Calculations on InV4Cu3O12 (space group Im-3) with mTASK yield a magnetization M of 0.1 μB/atom.
Calculations on VHfSe3Te (space group Pm, no. 6) (AFM, alternating (001) planes) with rev-vdW-DF2 yield a magnetization M of 0.0 μB/atom.
Calculations on AuRhFe (space group P4/nmm, no. 129) with DFT (LDA) yield a magnetization M of 0.9 μB/atom.
With AM05, we obtain for Fe5Si (space group P4/mmm) a magnetization M of 1.8 μB/atom.
With DFT-PBEsol, we obtain for CoAl2Nb (space group I4/mmm, no. 139) (AFM, alternating (001) planes) a magnetization M of 0.0 μB/atom.
With OFR2, we obtain for CuAu3Cr2 (space group P4/mmm, no. 123) (remark: not the ground state) a magnetization M of 1.3 μB/atom.
Calculations on Al4Co2Mn (space group R-3m, no. 166) with DFT-PBEsol yield a magnetization M of 0.4 μB/atom.
With WC, we obtain for CoLaSi (space group P4/nmm, no. 129) a magnetization M of 0.1 μB/atom.
With DFT-PBEsol, we obtain for FeCo4Cu3 (space group Pmmm) a magnetization M of 1.1 μB/atom.
With HISS, we obtain for HgZn2Co3Zr3 (space group Amm2, no. 38) (under biaxial strain of -4.5% in the (001) plane) a magnetization M of 0.4 μB/atom.
Calculations on Bi2RuKO6 (space group R3, no. 146) (under biaxial strain of -2.4% in the (0001) plane) with hybrid DFT (HSE06) yield a magnetization M of 0.3 μB/atom.
Calculations on Co4Ag (space group I4/m, no. 87) (biaxially strained by +3% in the (001) plane, cell otherwise fixed) with DFT (LDA) yield a magnetization M of 1.3 μB/atom.
Calculations on Ru4IrCo (space group P3m1) (-0.8% uniaxial strain along [11-20]) with DFT-PBEsol yield a magnetization M of 0.2 μB/atom.
With DFT (r2SCAN), we obtain for Ga2CuIr2FeTi2 (space group P-4m2, no. 115) (P-4m2 ordering, 100% unlike pairs) a magnetization M of 0.1 μB/atom.
Calculations on Fe7Ga (space group I4/mmm) with hybrid DFT (HSE06) yield a magnetization M of 2.5 μB/atom.
Calculations on CuAu3Re (space group C2/c, no. 15) (biaxially strained by -3% in the (100) plane, cell otherwise fixed) with N12 yield a magnetization M of 0.0 μB/atom.